{"formula": "TiMoSi", "sg": "I4_1md", "xc": "PET-OMat-S (machine-learned potential)", "heat of formation [eV/atom]": 0.2}
{"formula": "TiSiC2", "sg": "P-4m2", "xc": "PBEsol", "heat of formation [eV/atom]": 0.0}
{"formula": "InAlNSb", "sg": "R3m", "xc": "SevenNet-l3i5 (machine-learned potential)", "heat of formation [eV/atom]": 0.0}
{"formula": "PtAuCu6", "sg": "Fm-3m", "xc": "PET-OMAD-S (machine-learned potential)", "heat of formation [eV/atom]": -0.1}
{"formula": "KCuP", "sg": "P6_3/mmc", "xc": "PBEsol", "heat of formation [eV/atom]": -0.2}
{"formula": "BeHgS2", "sg": "R3m", "xc": "PBE", "remark": "doubtful: it includes the strain energy of another functional's geometry", "heat of formation [eV/atom]": -0.5}
{"formula": "CdPbO3", "sg": "R-3c", "xc": "r2SCAN", "heat of formation [eV/atom]": -0.9}
{"formula": "Ni3C", "sg": "P6_322", "xc": "PBE", "heat of formation [eV/atom]": 0.0, "measured": "Ni3C (R-3c): formation enthalpy = 9.2 kcal/mol (298 K)"}